## F_i point defect near the interface of a-HfO2 on a-In3GaZn2O8, 0.6 Å into the amorphous HfO2 from interface 2, bonded to 1 Hf at charge +1, bonded to 2 Hf at charge -1, Fermi level at the VBM of amorphous In3GaZn2O8, against F2 molecules
HSE06 results
remark: one site in one model; includes a wider rearrangement of the stack; not converged with the cell's size; not checked against measurements
defect formation energy E_f for q = 0: -0.84 eV
defect formation energy E_f for q = -1: 0.21 eV